Calculated properties

substitutional nitrogen impurity (N_O) in amorphous InGaZnO4, at an O site originally bonded to Ga at 1.93 Å, Zn at 1.95 Å, Ga at 1.97 Å, Fermi level at the conduction band minimum, against ½N2 and ½O2 by HISS (remark: a learned potential made the glass; not checked against measurements, and a related check on crystals missed; one site in one model; includes a lasting rearrangement of the glass) → formation energy at charge +1 5.85 eV
CH2CHCCH2 adsorbed on Ru(10-15) by optB88-vdW//rev-vdW-DF2 (remark: the same calculation in rev-vdW-DF2 missed its lab check) → formation energy with CH4(g) and H2(g) as reference states 2.68 eV